Computed values

## rhombohedral MgZn4O5 (space group R3m, #160), (0001) plane strained biaxially by -1.5%
GGA-PBE results
strain along the (0001) plane normal: 1.148 %